[r2SCAN+D3(BJ)] Sc₂TaVO₈ in I4̄, #82, ε_biax = -3% in the (001) plane (remark: doubtful): m_h* (harmonic average over directions) = 2.174 m0
[GGA-PBEsol] La₃AgAu₂O₆ in C2/m, #12 (remark: doubtful): m_h* (harmonic average over directions) = 1.596 m0
[GGA-PBEsol] CdBeSSe in Pmm2, #25: m_h* (harmonic average over directions) = 0.340 m0, G_VRH = 29.25 GPa, modulus of elasticity (Hill average) = 76.97 GPa, Hill-averaged Poisson ratio = 0.316, polycrystalline longitudinal sound velocity = 4.786 km/s
[r²SCAN] PbFCl-type SrFCl, +1.5% [100] uniaxial strain (remark: doubtful): m_h* (harmonic average over directions) = 1.622 m0
[GGA-PBE] WO₃ in P4/nmm, #129, ε_biax = -1% in the (001) plane (remark: doubtful): m_h* (harmonic average over directions) = 1.569 m0
[GGA-PBEsol] PbTa₂O₆ in Pnma, #62, [001] axis strained by +1.6%, remaining dimensions unchanged (remark: doubtful): m_h* (harmonic average over directions) = 0.937 m0
[r²SCAN] Mo3WS8 in Imm2: m_h* (harmonic average over directions) = 0.665 m0
[GGA-PBE] Sr₇CaTi₈O₂₄ in Pm3̄m, #221, (111) in-plane biaxial strain of +1%, no out-of-plane cell relaxation (remark: doubtful): m_h* (harmonic average over directions) = 1.191 m0